DFT results

- InAs(100)/InP(100) interface, fit 2: r2SCAN+rVV10 work of separation (WoS) 1.94 J/m², interface dipole potential step -0.14 eV
- AlInAs2(001) [zincblende (100)]/Pb2ZrTiO6(110) [perovskite (100)] interface: r2SCAN+rVV10 work of interfacial separation 1.69 J/m², shortest nearest-neighbor distance across the interface 1.83 angstrom, interface dipole barrier 1.82 eV
- Cu2O(110)/cubic ZnS(110) interface: r2SCAN+rVV10 work of interfacial separation 0.77 J/m², interface dipole barrier 0.11 eV
- NiS(11-20)/GdVO4(110) interface: r2SCAN+rVV10 (remark: this method failed a lab check: work of separation) work of interfacial separation 0.42 J/m²
- Nb4O5(201)/WSe2(0001) interface: r2SCAN+rVV10 (remark: this method failed a lab check: work of separation) work of interfacial separation 0.59 J/m²
- P63/mmc Mg(10-10) on Pnma Pt2Ge3(100): r2SCAN+rVV10 work of interfacial separation 2.17 J/m², work function difference (Mg minus Pt2Ge3) -0.91 eV
- R-3m Sr3P2O8(0001) on P3221 SiO2(10-10): r2SCAN+rVV10 work of interfacial separation 0.62 J/m², interface dipole barrier -3.62 eV
- trigonal SiO2(10-10)/AlGaN2(100) [wurtzite (11-20)] interface: r2SCAN+rVV10 work of interfacial separation 2.78 J/m²
- NbP(001)/SrCeN2(10-14) interface: r2SCAN+rVV10 (remark: this method failed a lab check: work of separation) work of interfacial separation 0.85 J/m²
- Pnma Ru4Si3(001) on P-62m TaN(10-10): r2SCAN+rVV10 work of interfacial separation 3.74 J/m², shortest nearest-neighbor distance across the interface 2.08 angstrom, work function difference (Ru4Si3 minus TaN) -0.09 eV
- trigonal La2O3(0001)/Si(111) interface: r2SCAN+rVV10 work of interfacial separation 1.08 J/m², interface dipole barrier -1.95 eV
- RbLaS2(0001)/SiO2(101) (I-42d) interface: r2SCAN+rVV10 work of interfacial separation 0.09 J/m², shortest nearest-neighbor distance across the interface 3.12 angstrom, interface dipole barrier -0.18 eV
- ZrN(100)/TaP(001) interface: r2SCAN+rVV10 (remark: the work of separation and contact potential missed their lab checks) work of interfacial separation 3.71 J/m²
- SiO2(111) (α-cristobalite type) covered by Tl(0001): r2SCAN+rVV10 (remark: this method failed a lab check: a work of adhesion's change between two substrates) work of separation (WoS) 0.20 J/m², work of adhesion (limited to the metal's work of cohesion) 0.20 J/m², Young–Dupré contact angle 126 degrees
- C2/m CuAl(11-2) on I-42d SiO2(100): r2SCAN+rVV10 (remark: this method failed a lab check: work of separation) work of interfacial separation 1.04 J/m²
- YGe3(010)/MoB(001) interface: r2SCAN+rVV10 (remark: the work of separation and contact potential missed their lab checks) work of interfacial separation 2.78 J/m², work function difference (YGe3 minus MoB) 0.30 eV
- NbTe2(10-1)/Cu3VS4(100) interface: r2SCAN+rVV10 (remark: this method failed a lab check: work of separation) work of interfacial separation 0.38 J/m²
- LiB3O5(100)/cubic C(110) interface: r2SCAN+rVV10 work of interfacial separation 0.74 J/m², interface dipole barrier -0.31 eV
- P42/nmc Nb4O5(201) on P63/mmc TlInS2(0001): r2SCAN+rVV10 (remark: this method failed a lab check: work of separation) work of interfacial separation 0.33 J/m²
- Cu2SnTe3(010)/Mo2N(101) interface: r2SCAN+rVV10 work of interfacial separation 2.30 J/m², work function difference (Cu2SnTe3 minus Mo2N) 0.63 eV
- TaN(10-10) (P-62m)/ZrRu(110) interface: r2SCAN+rVV10 work of interfacial separation 3.47 J/m², shortest nearest-neighbor distance across the interface 2.24 angstrom, work function difference (TaN minus ZrRu) 0.47 eV
- C(0001) (graphite type) covered by Sn(100): r2SCAN+rVV10 (remark: this method failed its lab check) work of separation (WoS) 0.41 J/m², work of adhesion (limited to the metal's work of cohesion) 0.41 J/m² [measured: Sn on C (graphite): work of adhesion 0.07 J/m² (1273 K, liquid metal, contact angle)]
- TmMg(100)/MgAl2O4(100) interface: r2SCAN+rVV10 (remark: this method failed a lab check: work of separation) work of interfacial separation 1.97 J/m²
- KInTe2(211)/Si2N2O(100) interface: r2SCAN+rVV10 work of interfacial separation 1.10 J/m², interface dipole barrier -0.66 eV